Task: estimate the GGA-PBE result for ThCr2Si2-type SrCo2P2.
Answer: magnetization M 0.14 μB per atom